Simulation summary

rhombohedral InGaZnO4 (R3m) with Lu substituting for 25% of the Ga (3.1×10²¹ dopants per cm³) (crystal with Ga and Zn in separate layers, periodic array of neutral dopants, at the undoped r2SCAN lattice, site symmetry 3m) was studied in r2SCAN (remark: not checked against measurements), where its mean Lu nearest-neighbour bond length equals 2.072 Å, its shortest nearest-neighbour bond length at the lutetium atom equals 2.037 Å, its maximum nearest-neighbour distance of Lu equals 2.135 Å, its Lu off-centering distance equals 0.05 Å and its mean nearest-neighbour distance at the substitution site in the pristine host equals 1.932 Å.